r²SCAN run on La2Co3 in #64 finished: electronic DOS at the Fermi energy = 0.69 per eV per atom
r2SCAN+U run on Ag3FeBr2F6 in C2 finished: electronic DOS at the Fermi energy = 0.36 per eV per atom
r²SCAN run on VMn2Rh3 in #47 finished: electronic DOS at the Fermi energy = 0.56 per eV per atom
r²SCAN run on UPt2 in #63 finished: electronic DOS at the Fermi energy = 0.61 per eV per atom
r²SCAN run on Cr4AlSiC2 in P-6m2 finished: electronic DOS at the Fermi energy = 0.43 per eV per atom
r²SCAN run on NdGeSi in #74 finished: electronic DOS at the Fermi energy = 0.35 per eV per atom
r²SCAN run on Sr3AuAl3Ge2 in #189 finished: electronic DOS at the Fermi energy = 0.17 per eV per atom
r²SCAN run on LaHf5 in P-62m finished: electronic DOS at the Fermi energy = 0.86 per eV per atom
r²SCAN run on SrZrPt in #129 finished: electronic DOS at the Fermi energy = 0.78 per eV per atom
r²SCAN run on MoNiPt in Imm2 finished: electronic DOS at the Fermi energy = 0.64 per eV per atom
r²SCAN run on CaRh5Sb2 in #71 finished: electronic DOS at the Fermi energy = 0.78 per eV per atom
r2SCAN+rVV10 run on Ba2InBi2 in #36 finished: electronic DOS at the Fermi energy = 0.37 per eV per atom
r²SCAN run on YbAl3 in Pm-3m finished: electronic DOS at the Fermi energy = 0.46 per eV per atom
r²SCAN run on Y3Ga8Al3 in #71 finished: electronic DOS at the Fermi energy = 0.25 per eV per atom
r²SCAN run on Mn5Ge in #65 finished: electronic DOS at the Fermi energy = 0.66 per eV per atom
r²SCAN run on V6SiP in #200 finished: electronic DOS at the Fermi energy = 1.14 per eV per atom